* TiNbAuZn intermetallic (Pmmm): DFT (r2SCAN) states at the Fermi level per eV per atom of its element (Ti 3d) 0.93, states at the Fermi level per eV per atom of its element (Nb 4d) 1.26, states at the Fermi level per eV per atom of its element (Au 5d) 0.16, states at the Fermi level per eV per atom of its element (Zn 3d) 0.022
* Tl3Bi2CrTe6 (C2/m): r2SCAN+rVV10 states at the Fermi level per eV per atom of its element (Te 5p) 0.017
* strontium iron boride (SrFeB) (P4/nmm): r2SCAN+rVV10 states at the Fermi level per eV per atom of its element (Sr 4d) 0.49, states at the Fermi level per eV per atom of its element (Fe 3d) 0.78, states at the Fermi level per eV per atom of its element (B 2p) 0.081
* yttrium scandium antimonide (YSc4Sb5) (Immm): r2SCAN+rVV10 states at the Fermi level per eV per atom of its element (Y 4d) 0.17, states at the Fermi level per eV per atom of its element (Sc 3d) 0.18, states at the Fermi level per eV per atom of its element (Sb 5s) 0.001, states at the Fermi level per eV per atom of its element (Sb 5p) 0.082
* Mg4RhAu2 intermetallic (R-3m): DFT (r2SCAN) states at the Fermi level per eV per atom of its element (Rh 4d) 0.42, states at the Fermi level per eV per atom of its element (Au 5d) 0.036
* Y2Pt9Al16 intermetallic (Immm): DFT (r2SCAN) states at the Fermi level per eV per atom of its element (Y 4d) 0.45, states at the Fermi level per eV per atom of its element (Pt 5d) 0.12, states at the Fermi level per eV per atom of its element (Al 3p) 0.20
* rhenium germanide (Re3Ge7) (Cmcm): DFT (r2SCAN) states at the Fermi level per eV per atom of its element (Re 5d) 0.32, states at the Fermi level per eV per atom of its element (Ge 4s) 0.020, states at the Fermi level per eV per atom of its element (Ge 4p) 0.058
* In5Bi intermetallic (Cmmm): DFT (r2SCAN) states at the Fermi level per eV per atom of its element (In 5s) 0.11, states at the Fermi level per eV per atom of its element (In 5p) 0.28, states at the Fermi level per eV per atom of its element (Bi 6s) 0.044, states at the Fermi level per eV per atom of its element (Bi 6p) 0.49
* ScZrPd2 intermetallic (P4/mmm): DFT (r2SCAN) states at the Fermi level per eV per atom of its element (Sc 3d) 0.72, states at the Fermi level per eV per atom of its element (Zr 4d) 1.40, states at the Fermi level per eV per atom of its element (Pd 4d) 0.25
* Y3Rh2Sn7 intermetallic (Cmmm): DFT (r2SCAN) states at the Fermi level per eV per atom of its element (Y 4d) 0.65, states at the Fermi level per eV per atom of its element (Rh 4d) 0.47, states at the Fermi level per eV per atom of its element (Sn 5s) 0.062, states at the Fermi level per eV per atom of its element (Sn 5p) 0.30
* calcium sulfide (Ca2S) (R-3m): r2SCAN+rVV10 states at the Fermi level per eV per atom of its element (Ca 3d) 0.42, states at the Fermi level per eV per atom of its element (S 3p) 0.011
* La3Rh3Ga8 (Immm): DFT (r2SCAN) states at the Fermi level per eV per atom of its element (La 5d) 0.61, states at the Fermi level per eV per atom of its element (La 4f) 0.086, states at the Fermi level per eV per atom of its element (Rh 4d) 0.72, states at the Fermi level per eV per atom of its element (Ga 4s) 0.028, states at the Fermi level per eV per atom of its element (Ga 4p) 0.43
* CaIrIn3Ga intermetallic (Pmma): DFT (r2SCAN) states at the Fermi level per eV per atom of its element (Ca 3d) 0.17, states at the Fermi level per eV per atom of its element (Ir 5d) 0.18, states at the Fermi level per eV per atom of its element (In 5s) 0.027, states at the Fermi level per eV per atom of its element (In 5p) 0.15, states at the Fermi level per eV per atom of its element (Ga 4s) 0.022, states at the Fermi level per eV per atom of its element (Ga 4p) 0.20
* lanthanum zirconium sulfide (LaZrS3) (Pnma): DFT (r2SCAN) states at the Fermi level per eV per atom of its element (La 5d) 0.17, states at the Fermi level per eV per atom of its element (La 4f) 0.12, states at the Fermi level per eV per atom of its element (Zr 4d) 0.90, states at the Fermi level per eV per atom of its element (S 3p) 0.063
* CrNiRuRh intermetallic (Pmmm): DFT (r2SCAN) states at the Fermi level per eV per atom of its element (Cr 3d) 0.77, states at the Fermi level per eV per atom of its element (Ni 3d) 0.63, states at the Fermi level per eV per atom of its element (Ru 4d) 1.08, states at the Fermi level per eV per atom of its element (Rh 4d) 0.57
* titanium rhodium germanide (Ti3RhGe2) (Immm): DFT (r2SCAN) states at the Fermi level per eV per atom of its element (Ti 3d) 1.17, states at the Fermi level per eV per atom of its element (Rh 4d) 0.54, states at the Fermi level per eV per atom of its element (Ge 4s) 0.015, states at the Fermi level per eV per atom of its element (Ge 4p) 0.17